First-principles data

r²SCAN+rVV10 gives the reaction Si(nPr)(OMe)3 → Si(nPr)(OMe)2* + OMe* (Si(nPr)(OMe)3 = trimethoxy(propyl)silane) on amorphous TiO$_{2}$ with 4.1 OH/nm² (1.46 nm² supercell) (remark: one patch of a glass that a learned potential made) a transition-state Bader charge of the reacting Ti atom of 2.37 e and a transition-state Bader charge of the reacting Si atom of 3.22 e. r²SCAN+rVV10 predicts that the reaction BuNH2 → C4H10N* + H* (by C-H scission, on the surface's metal atoms; BuNH2 = butylamine) on clean (100)-oriented TiN surface (1.16 nm² supercell) has a transition-state Bader charge of the reacting Ti atom of 1.85 e, a transition-state Bader charge of the reacting C atom of -0.23 e and a transition-state Bader charge of the reacting H atom of -0.23 e. r²SCAN+rVV10 predicts that the reaction Si(nPr)(OMe)3 → C6H15O3Si* + H* (by C-H scission; Si(nPr)(OMe)3 = trimethoxy(propyl)silane) on bare (001) face of TiSi$_{2}$ in the C54 structure (Strukturbericht notation) (1.57 nm² supercell) (remark: the slab has a lower form) has a transition-state Bader charge of the reacting Ti atom of 1.39 e, a transition-state Bader charge of the reacting Si atom of -0.19 e, a transition-state Bader charge of the reacting C atom of -0.27 e and a transition-state Bader charge of the reacting H atom of -0.38 e.